Calculated properties

compound, symmetry, case, functional, D(E) averaged from about 0.4 eV below to about 0.4 eV above E_F [states/eV per atom]
SrNiSi3, I4mm, "Al substituting for Si (5-fold site), 1 in 27", DFT (PBEsol), 0.322
Ga2Zn3Mg3, Cmcm, -, N12, 0.298